{"formula": "C–I bond scission on electron attachment to gas-phase CI giving C⁻ and neutral I", "xc": "ωB97M-V//ωB97X-D3(BJ)", "remark": "not checked against measurements", "0 K thermochemical threshold energy [eV]": 1.23}
{"formula": "gas-phase electron-impact dissociative ionization InH(OH)₂ + e⁻ → OH⁺ + InH(OH) + 2e⁻", "xc": "ωB97M-V//ωB97X-D3(BJ)", "remark": "not checked against measurements", "0 K thermochemical threshold energy [eV]": 16.73}
{"formula": "the gas-phase ion-pair formation e⁻ + RhCp(C2Me2) → RhCp⁻ + MeC≡CMe⁺ + e⁻", "case": "C2Me2: 2-butyne", "xc": "ωB97M-V//ωB97X-D3(BJ)", "remark": "not checked against measurements; the double hybrid and the other functionals disagree", "0 K thermochemical threshold energy [eV]": 11.01}
{"formula": "gas-phase dissociative ionization e⁻ + B(vinyl) → B + C2H3⁺ + 2 e⁻", "xc": "ωB97M-V//ωB97X-D3(BJ)", "remark": "not checked against measurements", "0 K thermochemical threshold energy [eV]": 12.80}
{"formula": "the gas-phase dissociative ionization e⁻ + CF3O → CF3⁺ + O + 2 e⁻", "case": "parent molecule: trifluoromethoxy radical", "xc": "ωB97M-V//ωB97X-D3(BJ)", "remark": "not checked against measurements", "0 K thermochemical threshold energy [eV]": 13.20}
{"formula": "loss of O⁻ from ScOF on gas-phase electron attachment to leave neutral ScF", "xc": "PBE0-D3(BJ)//ωB97X-D3(BJ)", "remark": "not checked against measurements", "0 K thermochemical threshold energy [eV]": 5.26}
{"formula": "gas-phase ion-pair formation e⁻ + RuMe2 → RuMe⁺ + CH3⁻ + e⁻", "xc": "B2GP-PLYP-D3(BJ)//ωB97X-D3(BJ)", "remark": "not checked against measurements; a ground state's spin is unsure", "0 K thermochemical threshold energy [eV]": 9.78}
{"formula": "gas-phase dissociative ionization e⁻ + GeMe3(NHMe) → GeMe3⁺ + NHMe + 2 e⁻", "xc": "B2GP-PLYP-D3(BJ)//ωB97X-D3(BJ)", "remark": "not checked against measurements", "0 K thermochemical threshold energy [eV]": 9.76}